First-principles data

amorphous Te-Si (31 at.% Si, balance Te) was studied in DFT (r2SCAN) (remark: a learned potential made the glass), where its static k value equals 10.8. Within DFT (r2SCAN), amorphous zirconium aluminum niobium tantalum oxide (Zr0.6Al0.18Nb0.13Ta0.09O2.02) (remark: a learned potential made the glass) is found to have a static k value of 19.1. amorphous (Sn0.72Zr0.28)O2 was studied in DFT (r2SCAN) (remark: a learned potential made the glass), where its static k value equals 16.2. amorphous hafnium tantalum niobium zirconium oxide (Hf0.39Ta0.27Nb0.23Zr0.11O2.25) was studied in DFT (r2SCAN) (remark: a learned potential made the glass), where its static k value equals 19.5.